First-principles data

Compound & System & Functional & Unit cell dimension a [Å] & Unit-cell parameter b [Å] & Length of lattice vector c [Å] & Doped-site bond distance d$_{avg}$, averaged over the 4 nearest neighbours [Å] & Relative change in volume per atom [%] \\
\hline
monoclinic ZnAs$_{2}$ & Cd at the Zn position (site 1 of 2), 1 in 16 & r2SCAN meta-GGA & 9.308 & 7.725 & 8.038 & 2.580 & 1.131 \\